At the DFT-r2SCAN level, La3Al(211) surface [Pm-3m] shows a surface energy per unit area of 0.89 J/m2. At the DFT-r2SCAN level, the (211) surface of YRu [Pm-3m] shows a surface energy per unit area of 1.78 J/m2. At the DFT-r2SCAN level, the (110) surface of W3Tc [Fm-3m] shows a surface energy per unit area of 3.22 J/m2. According to DFT-r2SCAN, CsCl-type PdAl(211) surface has a surface energy per unit area of 1.57 J/m2. According to DFT-r2SCAN, CoPdP(111) surface [P4/nmm] (spin-restricted) has a surface energy per unit area of 1.54 J/m2. According to DFT-r2SCAN, the (110) surface plane of copper indium ditelluride (CuInTe2) [I-42d] has a surface energy per unit area of 0.35 J/m2. According to DFT-r2SCAN, the (0001) surface of NbIr2Sn2Sb [P3m1] has a surface energy per unit area of 0.48 J/m2. According to DFT-r2SCAN, Ti3NbAl2(001) surface [I4/mmm] has a surface energy per unit area of 2.00 J/m2. In experiments on K (bcc, Im-3m), the mean surface energy is 0.149 J/m². According to r2SCAN+rVV10, bcc elemental potassium(110) surface has a surface energy per unit area of 0.14 J/m2. According to DFT-r2SCAN, the (10-1) surface plane of distrontium titanate (Sr2TiO4) [P21/c] has a surface energy per unit area of 0.86 J/m2. At the DFT-r2SCAN level, Mg3Ni2Cu3Sb3(10-12) surface [P3m1] (spin-restricted) shows a surface energy per unit area of 0.86 J/m2. According to DFT-r2SCAN, ScMgTl(010) surface [Cmmm] has a surface energy per unit area of 0.78 J/m2. According to DFT-PBE, the (101) surface of La2Sb [I4/mmm] has a surface energy per unit area of 0.86 J/m2. At the DFT-r2SCAN level, Ag3Au2Cd(0001) surface [P-62m] shows a surface energy per unit area of 0.88 J/m2. At the DFT-r2SCAN level, the (10-11) surface of hcp Ru [P63/mmc] shows a surface energy per unit area of 3.16 J/m2. According to DFT-r2SCAN, HfZrP(10-10) surface [P63mc] (alternative termination) (remark: perhaps lowered by a distortion) has a surface energy per unit area of 1.49 J/m2. At the DFT-r2SCAN level, Ti3Zn(100) surface [Pm-3m] shows a surface energy per unit area of 1.96 J/m2. At the r2SCAN+rVV10 level, Ru2TiSb(100) surface [I4/mmm] shows a surface energy per unit area of 1.45 J/m2. According to DFT-r2SCAN, the (114) surface of ScPd2Si2 [I4/mmm] has a surface energy per unit area of 1.52 J/m2. At the DFT-r2SCAN level, ZrZn(210) surface [Pm-3m] shows a surface energy per unit area of 2.01 J/m2. Experimentally, Mo (bcc, Im-3m) has a mean surface energy of 2.2 J/m². At the DFT-r2SCAN level, body-centered cubic molybdenum(321) surface shows a surface energy per unit area of 3.24 J/m2. According to DFT-r2SCAN, the (110) surface of LuPt2 [Fd-3m] has a surface energy per unit area of 1.56 J/m2. At the DFT-PBE level, hexagonal rhenium diboride(11-20) surface shows a surface energy per unit area of 3.68 J/m2. At the DFT-r2SCAN level, MgCu2-type ThRu2(100) surface (alternative termination) shows a surface energy per unit area of 2.02 J/m2.